Simulation summary

1. HfSiSe (P4/nmm, no. 129), $\mathrm{C_{Se}}$, doped at 1 in 16, biaxially strained by -1% in the (001) plane: PW91 (remark: doubtful: it includes the strain energy of another functional's geometry) ΔE$_{sub}$ 3.10 eV
2. ordered In$_{0.5}$Ga$_{0.5}$Te (P-6m2, no. 187), $\mathrm{Cl_{Te}}$ (next to 3 Ga), sublattice concentration 1/16: PBE+D3 (remark: doubtful: it includes the strain energy of another functional's geometry) ΔE$_{sub}$ 0.05 eV
3. Cu$_{3}$CdAl$_{8}$ (Cmmm, no. 65), $\mathrm{Au_{Cu}}$ (site 2 of 2), sublattice concentration 1/6: PBE (remark: doubtful: it includes the strain energy of another functional's geometry) ΔE$_{sub}$ -0.86 eV
4. InCu$_{3}$O$_{2}$ (R-3m, no. 166), $\mathrm{Hg_{In}}$, sublattice concentration 1/4: PBEsol ΔE$_{sub}$ 0.38 eV
5. LaNiBN (P4/nmm, no. 129), $\mathrm{Zn_{Ni}}$, sublattice concentration 1/8: SevenNet-0 (machine-learned potential) ΔE$_{sub}$ 0.51 eV
6. ordered BeIr$_{2}$Ga$_{0.5}$Al$_{0.5}$ (R-3m, no. 166), $\mathrm{Si_{Al}}$, sublattice concentration 1/4: PBEsol ΔE$_{sub}$ -0.44 eV
7. In$_{2}$Ga$_{4}$P$_{3}$Sb$_{3}$ (Pmm2, no. 25), $\mathrm{Si_{Ga}}$ (next to 4 Sb), sublattice concentration 1/8: PET-MAD-S 1.6 (machine-learned potential) ΔE$_{sub}$ 0.87 eV
8. Cd2HgZnSe4 (P1), Al substituting for Hg, 1 in 4: PBE ΔE$_{sub}$ -0.81 eV
9. CdSnAs$_{2}$ (R-3m, no. 166), $\mathrm{In_{Sn}}$, sublattice concentration 1/7: MACE-MPA-0 (machine-learned potential) ΔE$_{sub}$ 0.09 eV
10. PtNi3Ge2Si2 (Amm2), Co substituting for Ni (10-fold site), 1 in 12: PBE ΔE$_{sub}$ -0.09 eV
11. WSiC$_{2}$ (P6$_{3}$mc, no. 186), $\mathrm{Nb_{W}}$, sublattice concentration 1/8: optB86b-vdW (remark: doubtful: it includes the strain energy of another functional's geometry) ΔE$_{sub}$ -0.68 eV
12. Ti3Sb (Pm-3n), Pb substituting for Sb, 1 in 8: PBE ΔE$_{sub}$ 1.20 eV